{"compound": "ordered Ba0.25Sr0.75SnO3", "space_group": "P-42m", "method": "rigid-ion Morse (force field)", "volume [Å³/atom]": 14}
{"compound": "α-cristobalite silica", "system": "(0 0 1) slab, d_slab = 5.3 Å", "method": "PBE", "ionization energy [eV]": 7.6, "experiment": "SiO2 (amorphous): ionisation energy 9.4 eV"}
{"compound": "Na2LiRh3O6", "space_group": "C2/m", "system": "neutral Rh-on-Na antisite defect, 36-atom supercell", "method": "HSE03", "theoretical widest gap near the Fermi level [eV]": 1.751, "theoretical gap between filled and empty levels [eV]": 1.751, "net spin moment of the cell [μB]": 2, "largest spin moment on one atom [μB]": 1.453}
{"compound": "GaAlO3", "space_group": "R3m", "method": "SevenNet-0+D3(BJ) (machine-learned potential)", "remark": "doubtful: it relaxed to a cell whose proportions differ from the given one's by over 8%", "volume [Å³/atom]": 10}
{"compound": "Hf4CN", "space_group": "Cmmm", "system": "(0 1 0) slab, d_slab = 15.1 Å", "method": "PBEsol", "mean distance to the nearest neighbour [Å]": 2.217, "distance between the film's outermost nuclei [Å]": 14.14, "shortest distance between two atoms [Å]": 2.177}
{"compound": "PtNiO4", "space_group": "C2/m", "method": "PBE+D3(BJ)", "lattice constant a [Å]": 8.897, "lattice constant b [Å]": 2.996, "lattice constant c [Å]": 5.168, "density [g/cm³]": 7.843, "mean distance to the nearest neighbour [Å]": 1.926, "β of the conventional cell [°]": 102.4}
{"compound": "W4S3O5", "space_group": "Cm", "system": "2D sheet, thickness of 2 layers", "method": "HSEsol", "theoretical band gap [eV]": 1.4}
{"compound": "CuAlCr4S8", "space_group": "I-4m2", "system": "Sb dopant on a S site (next to 3 Cr and 1 Cu), substituted fraction x = 1/16", "method": "PBE", "net spin moment of the cell [μB]": 22.99, "largest spin moment on one atom [μB]": 2.921}